Simulation summary

At the r2SCAN level, the (0 0 1) surface of Zn$_{2}$V$_{3}$N in P4$_{1}$32, no. 213 (thickness t = 6.5 Å) shows a surface formation energy of 2.86 J/m^2.
At the r2SCAN level, a neutral platinum-on-tantalum antisite defect in Pt$_{2}$Co$_{4}$TaTi in Pmm2, no. 25 (calculated in a cell of 32 atoms) (remark: doubtful) shows an average nearest-neighbor outward relaxation at the defect site of 0.013 Å and a displacement d$_{max}$ of the most displaced host atom of 0.052 Å.
According to HSE06, Sc14HfTi in Amm2 has a N(E) within ~0.4 eV of E$_{F}$ of 1.243 states/eV per atom.
According to HSE12s+SOC, the (11-20) surface of HgLiRbF$_{6}$ in P312, no. 149 (thickness t = 10.8 Å) has a computed band-gap energy of 0.81 eV.
According to r2SCAN, neutral interstitial carbon in ordered Ge$_{1.5}$Si$_{3.5}$C in P3m1, no. 156 (calculated in a cell of 36 atoms) (remark: doubtful: the cells may differ in a second way, such as a distortion that only some of them made, so their differences needn't come from the stated change) has a displacement d$_{max}$ of the most displaced host atom of 1.508 Å.
According to PET-MAD-S 1.6 (machine-learned potential), the (10-10) surface of Sc$_{3}$As$_{2}$S in P-3m1, no. 164 (thickness t = 16.3 Å) has a surface formation energy of 1.91 J/m^2.
According to WC, Ir$_{4}$CrV$_{3}$Ti$_{8}$ in Pm-3m, no. 221 (remark: doubtful: it includes the strain energy of another functional's geometry) has a formation energy referenced to the Fm-3m phases of Ti$_{2}$CrIr and Ti$_{2}$VIr of 2.111 meV per atom.
According to HSE06, InZnBr3 in P1 has a computed largest spacing between adjacent energy levels near the Fermi level of 3.447 eV and a computed E$_{LUMO}$ − E$_{HOMO}$ of 3.447 eV.
According to PBEsol, GaLuY$_{6}$O in F-43m, no. 216 has an atomic volume of 25.0 Å^3/atom.
According to PBEsol, silver-site zinc in AlAg$_{2}$Y in Fm-3m, no. 225 (1 of 32 replaced) (remark: doubtful: the k-mesh, or the interpolation on it, may be too coarse) has a N(E) within ~0.4 eV of E$_{F}$ of 0.443 states/eV per atom.
According to HSE06, a (001) surface slab of GaRuO$_{4}$ (approximately 8 Å in thickness, {101}-oriented in the parent tetragonal frame, sulfur in place of the outermost oxygen) has a N(E) within ~0.2 eV of E$_{F}$ of 0.258 states/eV per atom.
According to PBEsol, Pd substituting for Fe (4-fold site) in Fe5B2Si in Fmmm (1 in 20) has a lattice parameter along the a axis of 7.744 Å, a b-axis lattice constant of 7.748 Å, a unit-cell edge length c of 10.14 Å, an average distance from the dopant site to its 4 nearest neighbors of 2.229 Å and a relative change in mean atomic volume of 1.757 %.
At the vdW-DF-cx level, the (11-20) surface of VZrHf$_{2}$N$_{4}$ in R3m, no. 160 (thickness t = 4.7 Å) shows a work function Φ of 3.00 eV.
At the BEEF-vdW level, the (1 1 0) surface of CuRuNb in I4mm, no. 107 (thickness t = 4.6 Å) shows a work function Φ of 4.78 eV.
According to PBEsol, oxygen-site chlorine (site 4 of 4) in W$_{2}$InLiO$_{8}$ in C2/c, no. 15 (1 of 32 replaced) (remark: doubtful: the moment doesn't fit the electron count, so bands are partly filled on this k-mesh) has a total spin moment per cell of 0.809 Bohr magnetons and a highest spin magnetic moment among all atomic sites of 0.142 Bohr magnetons.
According to HISS, the (001) surface of BaAg4As2 in P42/mnm (4.3 Å film) has an electron affinity χ of 1.70 eV.
According to r²SCAN+rVV10, a neutral missing molybdenum atom in Mo$_{2}$TiWSe$_{8}$ in Imm2, no. 44 (24 atoms per supercell, pure elements as reference) has a defect formation enthalpy ΔH$_{f}$ of 5.13 eV.
According to HSE06, the (1 1 0) surface of InCuAgY in F-43m, no. 216 (thickness t = 7.1 Å) has a work function Φ of 3.80 eV.
At the OFR2 level, N substituting for C (next to 3 Hf and 3 Ta) in V2HfTa2C5 in R3m (1 in 20) shows a N(E) within ~0.4 eV of E$_{F}$ of 0.398 states/eV per atom.
At the r²SCAN+rVV10 level, scandium-site titanium in Mn$_{2}$Sc$_{2}$CSi$_{2}$ in I4/mmm, no. 139 (1 of 10 replaced) shows a N(E) within ~0.4 eV of E$_{F}$ of 0.655 states/eV per atom, a spin polarization around the Fermi energy of 0.70 %, a total spin moment per cell of 10.58 Bohr magnetons and a highest spin magnetic moment among all atomic sites of 1.491 Bohr magnetons.
At the HSE06 level, a (010) surface slab of Pb$_{2}$CaTe$_{3}$ (thickness of about 10 Å, with substitution of the outermost Ca by Ba) shows an ionization potential of 4.35 eV.
According to r2SCAN, a sheet of Pd2SeS3 in Pc (1 layer) has an ionization potential of 5.46 eV.
At the r2SCAN level, Cd$_{2}$Ag$_{3}$CuI$_{8}$ in C2, no. 5 shows a computed band-gap energy of 1.86 eV.
At the WC level, MgKSbBr$_{4}$Cl$_{2}$ in C2, no. 5 shows an atomic volume of 33.0 Å^3/atom.
According to PBEsol, a (100) surface slab of BiSnIn (thickness of about 9 Å, with substitution of the outermost In by Au) has an average nearest-neighbour interatomic distance of 2.963 Å, a thickness t measured between outermost atomic centres of 7.117 Å and a separation between a replacement atom and the closest atom in the rest of the thin film of 2.747 Å.
At the PBEsol level, the (11-20) surface of InTeS$_{2}$ in R-3m, no. 166 (thickness t = 5.7 Å) (remark: doubtful: the k-mesh, or the interpolation on it, may be too coarse) shows a N(E) within ~0.2 eV of E$_{F}$ of 0.295 states/eV per atom.
According to r²SCAN+SOC, ReTaSi in P-62m, no. 189 has a N(E) within ~0.2 eV of E$_{F}$ of 0.602 states/eV per atom.
According to r2SCAN, zincblende AlP in F-43m, no. 216 has a direction-averaged optical dielectric constant of 7.326, a directionally averaged long-wavelength refractive index of 2.707 and a signed birefringence (n$_{ε}$ − n$_{ω}$) of 0.000. Experiment gives AlP (F-43m) an electronic permittivity of 7.54 and a refractive index of 3 (zincblende, at 500 nm).
At the OFR2 level, scandium-site tungsten in Zn$_{4}$NiSc in Pmma, no. 51 (1 of 4 replaced) shows a N(E) within ~0.4 eV of E$_{F}$ of 0.436 states/eV per atom.
At the PBEsol level, strontium-site lanthanum in Sn$_{4}$Cu$_{3}$PdSr$_{2}$ in C222, no. 21 (1 of 6 replaced) shows a N(E) within ~0.4 eV of E$_{F}$ of 0.448 states/eV per atom.
According to r²SCAN+rVV10, the (0 1 0) surface of ZrCu$_{2}$Rb$_{2}$S$_{4}$ in C2/m, no. 12 (thickness t = 7.6 Å) has an ionization potential of 4.29 eV.
At the r2SCAN level, the (10-10) surface of In$_{6}$Y$_{2}$La in P6/mmm, no. 191 (thickness t = 14.7 Å) shows a work function Φ of 4.11 eV.